We ran transition-state theory with Eckart tunneling on r2SCAN-D4//ωB97X-D3(BJ) on the formation of IrHCl4 from IrCl3 and HCl by gas-phase oxidative addition (remark: the same calculation in ωB97M-V missed its lab check on rates; may be far slower at low pressure; strong spin-orbit coupling is left out) and found that its log10 k at 100 °C (high-pressure limit, k in cm³ molecule⁻¹ s⁻¹) is -9.5, its log10 k at 200 °C (high-pressure limit, k in cm³ molecule⁻¹ s⁻¹) is -9.7, its log10 k at 300 °C (high-pressure limit, k in cm³ molecule⁻¹ s⁻¹) is -10.1 and its log10 k at 400 °C (high-pressure limit, k in cm³ molecule⁻¹ s⁻¹) is -10.5.
When near-surface diffusion of atomic N into the Rh(100) slab (nitrogen coverage 1.7 nm⁻², from the most favorable site on the surface to the most favorable one at most 2.15 Å beneath it) is calculated with BEEF-vdW + harmonic transition-state theory on rescaled rev-vdW-DF2 geometries and vibrations, the decimal logarithm of the rate constant k in reciprocal seconds at 200 °C is -3.5, the decimal logarithm of the rate constant k in reciprocal seconds at 300 °C is -0.7 and the decimal logarithm of the rate constant k in reciprocal seconds at 400 °C is 1.3.
We ran PBE0-D3(BJ)//ωB97X-D3(BJ) on the gas-phase dissociative electron attachment e⁻ + TaCl5(py) → TaCl4(py)⁻ + Cl (py: pyridine) (remark: not checked against measurements) and found that its 0 K thermochemical threshold energy is 1.91 eV.
We ran HSE06 on an iron atom occupying a gallium lattice site in beta-Ga$_{2}$O$_{3}$ (space group #12) (charge 0, spin 5/2, on the Ga site with 6 O at a mean 2.00 Å, about Cs symmetry, nucleus: Ga with 4 O at 1.83 to 1.86 Å, 3.3 Å from the atom with the most spin, mean of 2 alike) (remark: the isotropic part lacks core polarization) and found that its gallium-69 contact hyperfine constant is 5.01 MHz and its Ga-69 dipolar hyperfine constant A$_{dip}$ (A∥ = A$_{iso}$ + 2A_dip) is 0.74 MHz.
When subsurface sulfur occupying an interstitial position in Ir(111) (1.7 S atoms/nm², lowest-energy site 2.15–4.3 Å below the surface) is calculated with rev-vdW-DF2 (remark: a host atom moved far off its site), the height of S relative to the top atomic plane of the clean surface is -2.67 Å, the shortest S–Ir distance is 2.18 Å and the net charge on sulfur (Bader partitioning) is -0.15 e.
When Ba-doped tetragonal (P42/nmc) ZrO$_{2}$ with Ba on 9.38% of cation sites and compensating vacancies on 4.69% of O sites (fully relaxed Zr$_{29}$Ba$_{3}$O$_{61}$ supercell, one special quasi-random structure) is calculated with r2SCAN+rVV10 (remark: this method missed its lab check; the tetragonal cell is distorted, and is tetragonal only on average), the ⟨ε^S⟩, static relative permittivity is 30.1, the lowest principal static κ at fixed strain is 25.8, the intermediate principal component of the static permittivity tensor (clamped) is 30.1 and the largest principal static relative permittivity ε^S is 34.4.
When CH$_{3}$CH$_{2}$CH$_{3}$ adsorbed on the W(110) surface is calculated with rev-vdW-DF2 (remark: this method missed its lab check on binding energies), the adsorption Gibbs free energy ΔG$_{ads}$(T, p) at T = 200 °C and p = 10 Pa, harmonic approximation is 0.69 eV, the adsorption Gibbs free energy ΔG$_{ads}$(T, p) at T = 300 °C and p = 10 Pa, harmonic approximation is 0.91 eV and the adsorption Gibbs free energy ΔG$_{ads}$(T, p) at T = 400 °C and p = 10 Pa, harmonic approximation is 1.13 eV.
We ran B2GP-PLYP-D3(BJ)//ωB97X-D3(BJ) on the gas-phase ion-pair formation e⁻ + Ir(acac)(CO)2 → Ir(acac)(CO)⁻ + CO⁺ + e⁻ (acac: acetylacetonato) (remark: not checked against measurements) and found that its 0 K thermochemical threshold energy is 15.44 eV.